DFT results

BaBi2S4 [R-3m]; HSE06; calculated lowest direct bandgap 1.67 eV